Computed values

Within r2SCAN on r2SCAN+rVV10 geometries, a surface Zn atom (bonded to H and 3 O; 1.7 Å below the adsorbate-free surface's top heavy atom) beside intact adsorbed SiHMe3 on bare amorphous InGaZnO4 (coverage 0.86 per nm²) (remark: one small patch, and a learned potential made the glass; at best metastable, as a reacted form is lower) is found to have an initial-state Bader charge of Zn (no core hole) of 1.24 e and an atoms-in-molecules (AIM) charge on Zn with the core vacancy present and its charge counted of 1.81 e.